First-principles data

Na2BeGeP2 (P3m1, no. 156) by DFT (r2SCAN) → cell volume per atom 19.6 Å³/atom
Ti3NbCu2 (P4/mmm, no. 123), (100) biaxial strain, ε = +2.4% by DFT-PBEsol (remark: doubtful) → strain energy -3.370 meV per atom
Li4SnSiS6 (P1, no. 1), uniaxial [100] strain of +3% by DFT-PBEsol → threshold energy for strong absorption (10 per micrometer) 2.656 eV, power reflection coefficient at 589 nm 19.76 %, optical constant n at 589 nm 2.600, extinction coefficient at 589 nm 0.000, optical constant n at 193 nm 2.218, extinction coefficient at 193 nm 1.488
HfTiAu2Cu2In2 (I-4) by DFT (r2SCAN) → cell volume per atom 17.6 Å³/atom
C14H4S12 (P-1, no. 2), uniaxial [010] strain of +2% by r²SCAN+D3(BJ) → computed bandgap energy 1.20 eV
Ru2CoNi2Al3 (R3m), +3% uniaxial strain along [1-100] by HSEsol (remark: doubtful: the cells may be in different spin or electronic states, so their differences needn't come from the stated change) → magnetization M 0.43 μB/atom
Zr2TaVGe2 (Immm, no. 71) by AM05 → electronic DOS in a window of about ±0.2 eV centered on the Fermi energy 0.505 states/eV per atom
Sr2ZnO3 (P-3m1, no. 164) by hybrid DFT (HSE06) → computed bandgap energy 4.01 eV